Computed values

When the (V_Ga + Te_As) complex in zinc-blende gallium arsenide (charge 0, spin 1, about C3v symmetry, nucleus: Ga with 4 As at 2.45 to 2.48 Å, 2.46 Å from the atom with the most spin, mean of 6 alike) is calculated with DFT-HSE06 (remark: the ground state is unsure; probably depends on the cell's size), the net spin within the atom's Voronoi cell is 0.024 electrons, the net s-electron spin within the atom's projector augmented-wave sphere is -0.001 electrons, the site-projected net spin of p character (PAW sphere) is 0.014 electrons and the atomic d spin population ρd (PAW sphere) is 0.008 electrons.

We ran r²SCAN on HSE06 geometries on La on Hf's site in HfSiO4 (space group I41/amd) (charge 0, spin 1/2, about C1 symmetry, nucleus: Si with 4 O at 1.59 to 1.65 Å, 1.65 Å from the atom with the most spin) (remark: the defect's images may have set the spin's place) and found that its net spin within the atom's Voronoi cell is -0.009 electrons.

When the (Hᵢ + Al_Y) complex in bixbyite yttria (charge +2, spin 1/2, on the Y site with 6 O at a mean 2.28 Å, about C1 symmetry, nucleus: Y with 6 O at 2.19 to 2.41 Å, 2.32 Å from the atom with the most spin) is calculated with DFT-HSE06, the net spin within the atom's Voronoi cell is -0.005 electrons, the net s-electron spin within the atom's projector augmented-wave sphere is -0.001 electrons, the site-projected net spin of p character (PAW sphere) is -0.004 electrons, the atomic d spin population ρd (PAW sphere) is -0.007 electrons and the f-projected spin magnetization within the atom's PAW sphere is 0.001 electrons.

When the (Ti_In + C_O) complex in bixbyite indium(III) oxide (space group Ia3̄) (charge +2, spin 1/2, on the In site with 6 O at a mean 2.19 Å, about C1 symmetry, nucleus: Ti with 5 O at 1.97 to 2.07 Å and 1 C at 1.99 Å, part of the defect, 1.99 Å from the atom with the most spin) is calculated with PBEsol on HSE06 geometries, the net spin within the atom's Voronoi cell is 0.049 electrons.

When the (Sc_Hf + F_O) complex in HZO (space group Pc) (polar orthorhombic phase, Hf and Zr in alternate (001) planes, charge +1, spin 1/2, on the O site with 2 Hf and 1 Zr at a mean 2.11 Å, about C1 symmetry, nucleus: F with 1 Sc at 2.15 Å, 1 Hf at 2.26 Å and 1 Zr at 2.27 Å, part of the defect, 2.95 Å from the atom with the most spin) is calculated with r²SCAN on HSE06 geometries (remark: a lower, rearranged state exists), the net spin within the atom's Voronoi cell is -0.001 electrons.

When the (Fᵢ + Nb_Hf) complex in monoclinic hafnia (space group P2₁/c) (charge -2, spin 1, about C1 symmetry, nucleus: Hf with 7 O at 2.00 to 2.32 Å, 3.8 Å from the atom with the most spin) is calculated with r²SCAN on HSE06 geometries, the net spin within the atom's Voronoi cell is 0.018 electrons.

When the (S_N + Ge_Al) complex in w-aluminum nitride (charge -1, spin 1/2, about Cs symmetry, nucleus: S with 3 Al at 2.18 to 2.20 Å and 1 Ge at 2.52 Å, part of the defect, 2.52 Å from the atom with the most spin) is calculated with DD-PBE0 on HSE06 geometries, the net spin within the atom's Voronoi cell is 0.129 electrons.

When the (Zn_Al + La_Al) complex in sapphire (aluminum oxide) (charge 0, spin 1/2, about C1 symmetry, nucleus: Al with 6 O at 1.85 to 1.98 Å, 1.85 Å from the atom with the most spin) is calculated with r²SCAN on HSE06 geometries, the net spin within the atom's Voronoi cell is -0.005 electrons.

We ran r²SCAN on HSE06 geometries on the (B_Si + B_C) complex in 3C-silicon carbide (3C polytype, charge +1, spin 1/2, about Cs symmetry, nucleus: C with 4 Si at 1.87 to 1.89 Å, 3.1 Å from the atom with the most spin, mean of 2 alike) (remark: probably depends on the cell's size) and found that its net spin within the atom's Voronoi cell is 0.022 electrons.

When the (Mnᵢ + Au_Si) complex in diamond cubic silicon (charge -1, spin 5/2, about C3v symmetry, nucleus: Si with 3 Si at 2.32 Å and 1 Au at 2.33 Å, 4.84 Å from the atom with the most spin) is calculated with r²SCAN on HSE06 geometries (remark: sensitive to the k-mesh), the net spin within the atom's Voronoi cell is -0.011 electrons.

We ran PBEsol on HSE06 geometries on the Cr_Ge defect in rutile germania (charge +1, spin 1/2, about D2h symmetry, nucleus: Cr with 6 O at 1.84 to 1.88 Å, part of the defect and with the most spin) and found that its net spin within the atom's Voronoi cell is 1.093 electrons.

When P on Si's site next to Ti on Si's site in β-Si3N4 (space group P63/m) (charge -2, spin 1/2, about C1 symmetry, nucleus: P with 3 N at 1.66 to 1.77 Å, part of the defect, 3.25 Å from the atom with the most spin) is calculated with PBEsol on HSE06 geometries, the net spin within the atom's Voronoi cell is 0.018 electrons.

When the Tc_Ti defect in antiferrodistortive STO (charge 0, spin 3/2, about C1 symmetry, nucleus: Tc with 6 O at 1.97 to 2.00 Å, part of the defect and with the most spin) is calculated with DFT-HSE06 (remark: some of the distortion may be the host's own), the net spin within the atom's Voronoi cell is 2.216 electrons, the net s-electron spin within the atom's projector augmented-wave sphere is 0.009 electrons, the site-projected net spin of p character (PAW sphere) is 0.006 electrons, the atomic d spin population ρd (PAW sphere) is 2.136 electrons and the f-projected spin magnetization within the atom's PAW sphere is 0.002 electrons.

We ran DD-PBE0 on HSE06 geometries on the (V_Ga + S_P) complex in zinc-blende gallium phosphide (charge -1, spin 1/2, about Cs symmetry, nucleus: Ga with 4 P at 2.34 to 2.38 Å, 2.34 Å from the atom with the most spin, mean of 2 alike) and found that its net spin within the atom's Voronoi cell is 0.006 electrons.

We ran r²SCAN on HSE06 geometries on the Cd_Si defect in low quartz (silica) (charge -1, spin 1/2, about C1 symmetry, nucleus: O with 1 Si at 1.57 Å and 1 Cd at 2.05 Å, 2.97 Å from the atom with the most spin) and found that its net spin within the atom's Voronoi cell is 0.093 electrons.

When the (Y_Zr + Cl_O) complex in monoclinic zirconium dioxide (charge -1, spin 1/2, on the O site with 3 Zr at a mean 2.09 Å, about C1 symmetry, nucleus: Zr with 6 O at 2.09 to 2.29 Å and 1 Cl at 2.46 Å, with the most spin) is calculated with DD-PBE0 on HSE06 geometries, the net spin within the atom's Voronoi cell is 0.387 electrons.